Computed values

Hg2Zn3Se2STe2 in P1 (P1 order with 59% unlike pairs) was studied in DFT (r2SCAN) (remark: doubtful: it includes the strain energy of another functional's geometry), where its energy relative to the Cm order with 46% unlike pairs equals 1.483 meV/atom.